First-principles data

PBEsol gives the band of the Sn-O stretch of OH bonded to Sn (the higher in wavenumber of 2 such; one mode per cell) at the reacting site before the step Sn-O-H* + HfCl4 → Sn-O-HfCl3* + HCl (earlier: SnCl4 binds at O-H and loses Cl as HCl, then H2O replaces the grafted group's Cl with OH, releasing HCl (three times)) on α-cristobalite SiO2(101) with 4.9 single silanols per nm² (1.6 nm² cell) (remark: such values missed their lab check in r2SCAN+rVV10) an ω$_{harm}$ of 611 cm^-1.